Calculated properties

- slab model of the orthorhombic Pca21 ZrO2 (011) surface (free-standing, 6 cation layers), polarization along c, per 38 Å² cell: 3 H2O on each side, 1 H⁺ removed from the positive side and added to the negative side: HSE06 on r2SCAN+rVV10 geometries (remark: not checked against measurements; some molecules are loosely bound and turn easily; sensitive to the arrangement of H) vacuum level offset ΔE_vac (positive polar face minus negative polar face) -0.73 eV
- slab model of the orthorhombic Pca21 Hf0.5Zr0.5O2 (001) surface (free-standing, 6 cation layers), alternating hafnium and zirconium planes, polar c axis, 3 H2O taken up for every 26 Å² of each face, faces designated by the polarization as cut: PBEsol on r2SCAN+rVV10 geometries (remark: not checked against measurements; the film left that phase as it relaxed, and what it became depends on the search; some molecules are loosely bound and turn easily; sensitive to the arrangement of H) vacuum level offset ΔE_vac (positive polar face minus negative polar face) 0.85 eV